Simulation summary

PBEsol + Landauer transport predicts that Mn at the Σ5 (310)[001] symmetric tilt grain boundary in bcc Mo (substituting for Mo, 1.27 solute atoms per nm²) (remark: the same calculation in r2SCAN missed its lab check on pure metals' clean boundaries; the functionals differ widely on the added resistance; what a magnetic solute adds depends strongly on the functional; the functionals differ on the solute's moment; may not be converged) has an increase in resistance-area product over the clean boundary of 0.047 fΩ m², a RA product of 0.685 fΩ m², an average electron reflection coefficient of 46.4 % and a Landauer conductance per unit area of 0.6779 ×10¹⁵ S/m².
LAK + Landauer transport gives Mo impurity at the hcp Ru (11-24)[1-100] symmetric tilt GB (substituting for Ru, 3.1 solute atoms per nm²) (remark: the same calculation in r2SCAN missed its lab check on pure metals' clean boundaries; may not be converged) an increase in resistance-area product over the clean boundary of 0.010 fΩ m², a RA product of 0.759 fΩ m², an average electron reflection coefficient of 57.3 % and a Landauer conductance per unit area of 0.7550 ×10¹⁵ S/m².
PBEsol + Landauer transport predicts that the fcc Cu Σ3(112)[1-10] symmetric tilt GB with Ni solute (substituting for Cu, 3.19 solute atoms per nm²) (remark: the same calculation in r2SCAN missed its lab check on pure metals' clean boundaries; the solute hardly binds there; the solute's site lies off the boundary plane; may not be converged) has an increase in resistance-area product over the clean boundary of 0.035 fΩ m², a RA product of 0.139 fΩ m², an average electron reflection coefficient of 13.5 % and a Landauer conductance per unit area of 0.9758 ×10¹⁵ S/m².
LAK + Landauer transport predicts that interstitial H at the (211) twin boundary in θ-CuAl2 (2.71 solute atoms per nm²) (remark: the same calculation in r2SCAN missed its lab check on pure metals' clean boundaries; may include another fault beside the boundary; may not be converged) has an increase in resistance-area product over the clean boundary of 0.083 fΩ m², a RA product of 1.03 fΩ m², an average electron reflection coefficient of 49.0 % and a Landauer conductance per unit area of 0.4756 ×10¹⁵ S/m².
PBEsol + Landauer transport gives the fcc Rh Σ3(112)[1-10] symmetric tilt GB with N solute (interstitial, 5.65 solute atoms per nm²) (remark: the same calculation in r2SCAN missed its lab check on pure metals' clean boundaries; the solute changed the boundary's structure; may not be converged) an increase in resistance-area product over the clean boundary of 0.063 fΩ m², a RA product of 0.449 fΩ m², an average electron reflection coefficient of 50.7 % and a Landauer conductance per unit area of 1.131 ×10¹⁵ S/m².
PBEsol + Landauer transport gives O at the asymmetric 60° grain boundary (-9 3 4)/(-5 -1 20) in C11b MoSi2 (lowest arrangement found, 3.32 solute atoms per nm²) (remark: the same calculation in r2SCAN missed its lab check on pure metals' clean boundaries; the solute changed the boundary's structure; a lower structure may exist; sensitive to the cell, as the crystal has few channels) an increase in resistance-area product over the clean boundary of 5.6 fΩ m², a RA product of 24.0 fΩ m², a mean electron reflectivity seen from the (-9 3 4) grain of 75.1 %, a mean electron reflectivity seen from the (-5 -1 20) grain of 79.5 % and a Landauer conductance per unit area of 0.03216 ×10¹⁵ S/m².
PBEsol + Landauer transport gives the fcc Al Σ3(112)[1-10] symmetric tilt GB with Si solute (substituting for Al, 5.12 solute atoms per nm²) (remark: the same calculation in r2SCAN missed its lab check on pure metals' clean boundaries; the solute changed the boundary's structure; may not be converged) an increase in resistance-area product over the clean boundary of -0.005 fΩ m², a RA product of 0.291 fΩ m², an average electron reflection coefficient of 30.3 % and a Landauer conductance per unit area of 1.041 ×10¹⁵ S/m².
PBEsol + Landauer transport predicts that Ru substituting for Si at the Σ11 (113)[1-10] symmetric tilt grain boundary in fluorite CoSi2 (2.13 solute atoms per nm²) (remark: the same calculation in r2SCAN missed its lab check on pure metals' clean boundaries; may not be converged) has an increase in resistance-area product over the clean boundary of -0.010 fΩ m², a RA product of 1.86 fΩ m², an average electron reflection coefficient of 60.1 % and a Landauer conductance per unit area of 0.3229 ×10¹⁵ S/m².
PBEsol + Landauer transport gives substitutional W on Al sites at the Σ3 (112)[1-10] STGB in CsCl-structured RuAl (2.29 solute atoms per nm²) (remark: the same calculation in r2SCAN missed its lab check on pure metals' clean boundaries; may not be converged) an increase in resistance-area product over the clean boundary of 0.155 fΩ m², a RA product of 0.777 fΩ m², an average electron reflection coefficient of 51.5 % and a Landauer conductance per unit area of 0.6629 ×10¹⁵ S/m².
LAK + Landauer transport predicts that Cl substituting for Ti at the (101) twin boundary in C54 TiSi2 (1.24 solute atoms per nm², with a the shortest axis and c the longest) (remark: the same calculation in r2SCAN missed its lab check on pure metals' clean boundaries; may not be converged) has an increase in resistance-area product over the clean boundary of 0.595 fΩ m², a RA product of 1.56 fΩ m², an average electron reflection coefficient of 50.2 % and a Landauer conductance per unit area of 0.3220 ×10¹⁵ S/m².
PBEsol + Landauer transport gives the Σ5 (310)[001] symmetric tilt GB in CsCl-type NiAl with Zn on Ni sites (1.29 solute atoms per nm²) (remark: the same calculation in r2SCAN missed its lab check on pure metals' clean boundaries; may not be converged) an increase in resistance-area product over the clean boundary of 0.018 fΩ m², a RA product of 0.574 fΩ m², an average electron reflection coefficient of 36.6 % and a Landauer conductance per unit area of 0.6381 ×10¹⁵ S/m².
r2SCAN + Landauer transport gives Ni substituting for Si at the (011) twin boundary in MnP-type NiSi (3.01 solute atoms per nm²) (remark: this method missed its lab check on pure metals' clean boundaries; the solute hardly binds there; the solute's site lies off the boundary plane; the solute changed the boundary's structure; may not be converged) an increase in resistance-area product over the clean boundary of 0.82 fΩ m², a RA product of 2.66 fΩ m², an average electron reflection coefficient of 60.0 % and a Landauer conductance per unit area of 0.2253 ×10¹⁵ S/m².